DFT results

Calculations on Pm-3m LaPd3(110) on P6/mmm TiB2(10-11) with r2SCAN+rVV10 yield a work of separation of 3.29 J m⁻², a minimum atom–atom distance between film and substrate of 2.12 Å and a junction contact potential of -0.396 eV.